{"formula": "monoclinic Ca3PbAg4Bi4", "sg": "Cm, no. 8", "xc": "DFT-PBEsol", "mean distance from Ca to its 14 nearest neighbours [Å]": 3.466, "mean distance from Pb to its 14 nearest neighbours [Å]": 3.474}
{"formula": "monoclinic ordered Ba0.25Ca0.75ZnSn", "sg": "Cm, no. 8", "xc": "DFT-PBEsol", "mean distance from Ca to its 14 nearest neighbours [Å]": 3.392, "mean distance from Ba to its 14 nearest neighbours [Å]": 3.499}